Calculated properties

Task: estimate the r2SCAN meta-GGA result for the (100) face of Zn2In3 in P4/mbm (14.4 Å thick).
Answer: surface energy 0.48 J/m²